DFT results

Formula, Space group, Method, net spin moment [Bohr magnetons per atom]
antifluorite Na2S, Fm-3m, DFT (r2SCAN), 0.0